With r2SCAN+rVV10, we obtain for Hf2ZrTiSe8 [C2/m] a calculated min. direct gap of 0.283 eV.

With DD-RSH-CAM, we obtain for alpha-tungsten hexachloride (external pressure of 1.5 GPa) a calculated min. direct gap of 3.217 eV.

With mTASK, we obtain for W3MoO12 [I4mm, No. 107] a calculated min. direct gap of 1.092 eV.

With DD-PBE0, we obtain for Mg2ZnHgSe4 [Cm, No. 8] (+2% uniaxial strain parallel to [100]) a calculated min. direct gap of 1.863 eV.

Calculations on Rb2PbF2I4 [I4/mmm, No. 139] with r2SCANh yield a calculated min. direct gap of 1.258 eV.

With PBEsol, we obtain for Y2ScInN4 [I-4m2, No. 119] a calculated min. direct gap of 0.729 eV.

With revM06, we obtain for AlBNP [C2/m, No. 12] a calculated min. direct gap of 3.809 eV.

Calculations on LiMgSeH [R-3m] with r2SCAN+rVV10 yield a calculated min. direct gap of 4.050 eV.

Calculations on AgScSeS [R3m, No. 160] with HSEsol yield a calculated min. direct gap of 2.672 eV and a hole effective mass (harmonic mean over directions) of 0.318 m0.

With GFN1-xTB (tight binding), we obtain for Ti2Si5C7 [R3m] a calculated min. direct gap of 0.823 eV.

Calculations on CdSnSi2O7 [C2, No. 5] with QSGW yield a calculated min. direct gap of 6.840 eV and a median energy of optical excitations of 15.18 eV.

With r2SCAN0, we obtain for Ga5AlAs4Sb2 [P3m1, No. 156] a calculated min. direct gap of 1.233 eV.